| compound | space group | system | functional | remark | result |
|---|---|---|---|---|---|
| C14H8S2 | P21/c | at a pressure of 8 GPa | rVV10 | doubtful: the cell isn't fully relaxed | volume per atom 8 Å^3/atom |
| AlScYLaO6 | R3 | -0.5% axial strain in the [11-20] direction | DFT (r2SCAN) | doubtful | directionally averaged hole effective mass (harmonic mean) 1.825 m0 |
| Fe2Pt | P-3m1 | at 20 GPa | vdW-DF-C09 | - | net magnetic moment μ 2.0 μB per atom |
| V2Co2O7 | C2/c | - | DFT (r2SCAN) | - | mean Co-site bond distance (CN = 5) 1.997 angstrom |
| Zr4HgC2Bi | P-6m2 | - | DFT (PBEsol) | - | ΔE_f -0.7 eV per atom |
| LiNi2Mn | Fm-3m | - | DFT (r2SCAN) | - | ΔE_f -0.1 eV per atom |
| Li6AuCu3 | C2 | - | SevenNet-l3i5 (machine-learned potential) | - | lowest zone-center optical phonon frequency (negative if imaginary) 36.23 1/cm |
| ordered Cd0.25Hg0.75S0.5Te0.5 | R3m | +2% axial strain in the [1-100] direction | DFT (PBEsol) | - | energy relative to the unstrained structure 1.211 meV atom⁻¹; uniaxial stress (tension positive) 0.766 GPa |